| crystal | system | functional | remark | result |
|---|---|---|---|---|
| cleavage of bromine from surface-bound AlBr2, with AlBr and Br both staying adsorbed, on Al3Ta(110) terminated by aluminum | - | harmonic transition-state theory on RPBE//rev-vdW-DF2 | - | lg(k_fwd/s⁻¹) at 200 °C 7.0; lg(k_fwd/s⁻¹) at 300 °C 7.9; lg(k_fwd/s⁻¹) at 400 °C 8.6 |
| reaction Al(N(CH3)2)(acac)* → Al(acac)* + N(CH3)2* on Al-terminated θ-CuAl2(001) | acac: acetylacetonate | harmonic transition-state theory on r2SCAN+rVV10//rev-vdW-DF2 | the same calculation in rev-vdW-DF2 missed its lab check on barriers | lg(k_fwd/s⁻¹) at 200 °C 3.0; lg(k_fwd/s⁻¹) at 300 °C 4.8; lg(k_fwd/s⁻¹) at 400 °C 6.1 |
| elementary step MoNBr2* → MoNBr* + Br* on β-Mo2N(001) (Mo/N termination) | - | harmonic transition-state theory on optB88-vdW//rev-vdW-DF2 | the same calculation in rev-vdW-DF2 missed its lab check on barriers; the saddle has no imaginary mode on a rigid slab; an earlier saddle may be higher | lg(k_fwd/s⁻¹) at 200 °C 10.9; lg(k_fwd/s⁻¹) at 300 °C 11.3; lg(k_fwd/s⁻¹) at 400 °C 11.5; log10 of the reverse reaction rate per site in s⁻¹ at unit coverages and 300 °C 6.9 |
| dissociation of adsorbed SiHCl3 into adsorbed SiCl3 and an adsorbed H atom on Ni-terminated δ-Ni2Si(100) (axes b < a < c) | - | harmonic transition-state theory on RPBE//rev-vdW-DF2 | it probably has a faster way to split | lg(k_fwd/s⁻¹) at 200 °C 12.6; lg(k_fwd/s⁻¹) at 300 °C 12.7; lg(k_fwd/s⁻¹) at 400 °C 12.8; log10 of the reverse reaction rate per site in s⁻¹ at unit coverages and 300 °C 10.4; log10 of the probability of reaction per surface impingement from the gas at 300 °C 0.0 |
| dissociation of adsorbed SiI3N(C(CH3)(NCH(CH3)2))(CH(CH3)2) into adsorbed iPr-amd and adsorbed SiI3 on Ni/Si-terminated NiSi(111) | iPr-amd: N,N'-diisopropylacetamidinate | harmonic transition-state theory on RPBE//rev-vdW-DF2 | a lower, chelated state may have been missed; only an estimate, as no saddle converged; the reactant is unbound in this method, so this means little | lg(k_fwd/s⁻¹) at 200 °C 8.0; lg(k_fwd/s⁻¹) at 300 °C 8.8; lg(k_fwd/s⁻¹) at 400 °C 9.5 |
| bond-breaking step that turns adsorbed CH2CCHC into adsorbed CHCCHC plus hydrogen adatom on Al/Ir-terminated IrAl(110) | - | harmonic transition-state theory on r2SCAN+rVV10//rev-vdW-DF2 | the same calculation in rev-vdW-DF2 missed its lab check on barriers | lg(k_fwd/s⁻¹) at 200 °C 7.9; lg(k_fwd/s⁻¹) at 300 °C 9.0; lg(k_fwd/s⁻¹) at 400 °C 9.7; log10 of the reverse reaction rate per site in s⁻¹ at unit coverages and 300 °C 3.9 |
| the reaction CCHCHC(C)CCHO* → CCHCHC(C)C* + HCO* on Ru(0001) | - | harmonic transition-state theory on optB88-vdW//rev-vdW-DF2 | the same calculation in rev-vdW-DF2 missed its lab check on barriers | lg(k_fwd/s⁻¹) at 200 °C 4.4; lg(k_fwd/s⁻¹) at 300 °C 5.9; lg(k_fwd/s⁻¹) at 400 °C 6.9; log10 of the reverse reaction rate per site in s⁻¹ at unit coverages and 300 °C 7.3 |
| elementary step acac* + HCOOH* -> Hacac* + HCOO* on the Cu(111) surface | Hacac: acetylacetone (enol), acac: acetylacetonate | harmonic transition-state theory on r2SCAN+rVV10//rev-vdW-DF2 | the same calculation in rev-vdW-DF2 missed its lab check on barriers; no saddle, as the path falls straight to the products | log10 of the forward rate constant in site⁻¹ s⁻¹ at 200 °C and unit coverages 13.0; log10 of the forward rate constant in site⁻¹ s⁻¹ at 300 °C and unit coverages 12.9; log10 of the forward rate constant in site⁻¹ s⁻¹ at 400 °C and unit coverages 12.7; log10 of the reverse reaction rate per site in s⁻¹ at unit coverages and 300 °C 10.1 |
| the reaction TaBr2* + H* → TaBr* + HBr* on Si-terminated TaSi2(10-12) | - | harmonic transition-state theory on rev-vdW-DF2 | this method missed its lab check on barriers | log10 of the forward rate constant in site⁻¹ s⁻¹ at 200 °C and unit coverages -3.1; log10 of the forward rate constant in site⁻¹ s⁻¹ at 300 °C and unit coverages -0.2; log10 of the forward rate constant in site⁻¹ s⁻¹ at 400 °C and unit coverages 1.8; log10 of the reverse reaction rate per site in s⁻¹ at unit coverages and 300 °C 11.4 |
| the reaction CH3CH2CH2CH* → CH3CH2CH2C* + H* on Si-terminated C54-TiSi2(111) | - | harmonic transition-state theory on RPBE//rev-vdW-DF2 | - | lg(k_fwd/s⁻¹) at 200 °C 8.4; lg(k_fwd/s⁻¹) at 300 °C 9.3; lg(k_fwd/s⁻¹) at 400 °C 9.9; log10 of the reverse reaction rate per site in s⁻¹ at unit coverages and 300 °C 9.2 |
| step H2* + O* → OH* + H* on Mo(110) with a preadsorbed O coverage of 8.0 nm⁻² | cell cross-section 1.12 nm^2 | harmonic transition-state theory on r2SCAN+rVV10//rev-vdW-DF2 | the same calculation in rev-vdW-DF2 missed its lab check on clean surfaces' barriers; the layer rearranges into a higher form than its reference, and a lower one may exist | log10 of the forward rate constant in site⁻¹ s⁻¹ at 200 °C and unit coverages 2.6; log10 of the forward rate constant in site⁻¹ s⁻¹ at 300 °C and unit coverages 4.0; log10 of the forward rate constant in site⁻¹ s⁻¹ at 400 °C and unit coverages 4.9; log10 of the reverse reaction rate per site in s⁻¹ at unit coverages and 300 °C 4.2 |
| *SiBr2Cl2 → *SiBrCl2 + *Br on t-WSi2(112) (tetragonal phase, Si-terminated) | - | harmonic transition-state theory on rev-vdW-DF2 | this method missed its lab check on barriers | lg(k_fwd/s⁻¹) at 200 °C 8.8; lg(k_fwd/s⁻¹) at 300 °C 9.5; lg(k_fwd/s⁻¹) at 400 °C 9.9; log10 of the reverse reaction rate per site in s⁻¹ at unit coverages and 300 °C -5.0; log10 of the probability of reaction per surface impingement from the gas at 300 °C -3.6 |